r²SCAN predicts that the strontium copper zinc antimonide Sr2CuZn2Sb3 [P6_3/mmc] (under 0.5 GPa) has a volume strain ε_V of -0.996 %.

r²SCAN predicts that GeSe [P6_3/mmc] (under 2 GPa) has a volume strain ε_V of -3.236 %.

r²SCAN+D3(BJ) gives C18H10Cl2N2O4 [P21/c] (at 1.5 GPa) a volume strain ε_V of -7.384 %.

r²SCAN gives GaAl3B2N6 [P3m1] (under 10 GPa) a volume strain ε_V of -3.850 %.

r²SCAN predicts that the barium strontium rhodium oxide Ba3SrRh2O9 [P-3m1] (under 3 GPa) has a volume strain ε_V of -3.074 %.

r²SCAN gives CrSi2-type WAl2 (under 2 GPa) a volume strain ε_V of -1.140 %.

GGA-PBEsol predicts that CoAuAgIn intermetallic [I-4m2] (under 3 GPa) has a volume strain ε_V of -2.089 %.

r²SCAN predicts that Ga2AsBi [I-42d] (at 3 GPa) has a volume strain ε_V of -4.737 %.